First-principles data

CuRh3Al4 (space group Pmmm, orthorhombic) by HSE06 hybrid DFT -> enthalpy of formation -1.05 eV atom⁻¹
ZrCoNiZn (space group F-43m, cubic), ε_[111] = -0.5%, uniaxial by PET-OMat-S (machine-learned potential) -> mean atomic volume 14.0 A^3/atom